Simulation summary

- CuAu-ordered GaAlAs2 in P-4m2, No. 115, Mn-for-Ga substitution, alloy with ordered site occupancies: DFT-r2SCAN distance from the Mn atom to its nearest neighbour, As (charge 0) 2.48 Å, displacement of the Mn atom from the lattice site (charge 0) 0.01 Å, distance from the Mn atom to its nearest neighbour, As (charge -1) 2.50 Å, displacement of the Mn atom from the lattice site (charge -1) 0.01 Å
- zinc-blende gallium arsenide in F-43m, No. 216, Mn-for-Ga substitution: DD-RSH-CAM distance from the Mn atom to its nearest neighbour, As (charge 0) 2.51 Å, displacement of the Mn atom from the lattice site (charge 0) 0.06 Å, distance from the Mn atom to its nearest neighbour, As (charge -1) 2.51 Å, displacement of the Mn atom from the lattice site (charge -1) 0.06 Å